Calculated properties

TiSnSe<sub>2</sub> (space group P6<sub>3</sub>/mmc)
functional: r2SCAN
real relative permittivity (n² − k²) at 633 nm: 1.8
imaginary dielectric function ε<sub>2</sub>(633 nm): 15